Computed values

At the r²SCAN level, Al1 Bi1 S5 Sr2 [Cmc2<sub>1</sub>] (600 K) shows a median group velocity of heat-carrying phonons along the direction of highest thermal conductivity of 1.5 km s⁻¹ and a median heat-carrier lifetime in the most thermally conductive direction of 2.2 ps. According to r²SCAN, Ge1 Mn1 O1 [Imm2] (300 K) has a median group velocity of heat-carrying phonons along the direction of highest thermal conductivity of 2.1 km s⁻¹ and a median heat-carrier lifetime in the most thermally conductive direction of 1.8 ps. At the r²SCAN+rVV10 level, Al2 Ba2 Ca1 P4 [C2/m] (300 K) shows a median group velocity of heat-carrying phonons along the direction of highest thermal conductivity of 1.8 km s⁻¹ and a median heat-carrier lifetime in the most thermally conductive direction of 8.1 ps. At the r²SCAN+rVV10 level, Cs1 Te3 Y1 Zn1 [Cmcm] (300 K) shows a median group speed of heat-carrying modes in the direction of poorest heat conduction of 0.76 km s⁻¹ and a median τ of heat-carrying phonons along the direction of lowest κ of 12 ps. At the r²SCAN level, Cu1 F5 Sc1 [C2/c] (300 K) shows a median group speed of heat-carrying modes in the direction of poorest heat conduction of 1.9 km s⁻¹ and a median τ of heat-carrying phonons along the direction of lowest κ of 3.0 ps. According to r²SCAN+rVV10, Ac1 Br1 Cl1 F1 [R3m] (300 K) has a median group velocity of heat-carrying phonons along the direction of highest thermal conductivity of 1.9 km s⁻¹ and a median heat-carrier lifetime in the most thermally conductive direction of 6.6 ps. According to r²SCAN+rVV10, O5 V2 [C2/m] (600 K) has a median group velocity of heat-carrying phonons along the direction of highest thermal conductivity of 3.2 km s⁻¹ and a median heat-carrier lifetime in the most thermally conductive direction of 2.1 ps. According to r²SCAN+rVV10, Ba2 Ga1 In1 S5 [Cmc2<sub>1</sub>] (300 K) has a median group speed of heat-carrying modes in the direction of poorest heat conduction of 2.0 km s⁻¹ and a median τ of heat-carrying phonons along the direction of lowest κ of 15 ps. According to r²SCAN, N4 Na2 Np1 Pu1 [P2/m] (300 K) has a median group speed of heat-carrying modes in the direction of poorest heat conduction of 1.7 km s⁻¹ and a median τ of heat-carrying phonons along the direction of lowest κ of 18 ps. According to r²SCAN, B1 Li1 O5 U1 [P2<sub>1</sub>/c] (300 K) has a median group speed of heat-carrying modes in the direction of poorest heat conduction of 1.7 km s⁻¹ and a median τ of heat-carrying phonons along the direction of lowest κ of 23 ps. At the r²SCAN+rVV10 level, CrGeTe3 [R-3] (at 300 K) shows a median group speed of heat-carrying modes in the direction of poorest heat conduction of 1.1 km s⁻¹ and a median τ of heat-carrying phonons along the direction of lowest κ of 74 ps. At the r²SCAN+rVV10 level, Cs1 In7 S9 [Pmmn] (300 K) shows a median group velocity of heat-carrying phonons along the direction of highest thermal conductivity of 1.2 km s⁻¹ and a median heat-carrier lifetime in the most thermally conductive direction of 6.3 ps.